{"compound": "HfZrO4", "space_group": "Pc", "system": "Mg on Hf's site next to Sr on Hf's site, polar orthorhombic phase, Hf and Zr in alternate (001) planes, charge 0, atom: Sr with 8 O at 2.37 to 3.01 Å, part of the defect", "method": "PBEsol ΔSCF on r2SCAN geometries", "remark": "such values missed their lab check, which had only other elements", "Sr 3d XPS chemical shift vs. Sr on the Hf site (q = -2) [eV]": 1.80}